DFT results

At the PBEsol ΔSCF on r2SCAN+rVV10 geometries level, a surface Hf atom (bonded to 4 O and 2 F, and to Cl of the adsorbate; 1.1 Å below the adsorbate-free surface's top heavy atom) beside intact adsorbed TiCl4 on fluorinated monoclinic HfO₂(001) with 7.6 × 10¹⁴ bridging F atoms/cm² (coverage 0.95 per nm²) (remark: its lab check passed, but had no case like this; one of several forms of this termination; the surface is metastable, as it has a lower form; less sure for a transition metal in a compound) shows a binding energy offset of the hafnium 4f7/2 photoemission peak from the substrate's own peak of 0.45 eV.